Computed values

compound	symmetry	method	phonon-limited resistivity at 300 K [μΩ cm]
TaNb3C2N2	P3m1	DFT-r2SCAN	32.4